Sr<sub>3</sub>Pt<sub>4</sub>Ge<sub>2</sub> [C2/m] by WC → electronic density of states near the Fermi level (within about 0.4 eV) 0.429 states/eV per atom
Mg<sub>2</sub>Pt<sub>9</sub>Ga [P4/mmm] by r2SCAN-L → electronic density of states near the Fermi level (within about 0.4 eV) 0.737 states/eV per atom
Mg<sub>3</sub>ZnAl<sub>3</sub>Ge<sub>2</sub> [P31m], neutral native Mg interstitial (Mg<sub>i</sub>), 27 atoms/cell by r²SCAN → electronic density of states near the Fermi level (within about 0.4 eV) 0.311 states/eV per atom
SrCuGa<sub>2</sub>Al [I-4m2], Cd at the Ga position (Cd<sub>Ga</sub>), sublattice concentration 1/10 by PBEsol → electronic density of states near the Fermi level (within about 0.4 eV) 0.378 states/eV per atom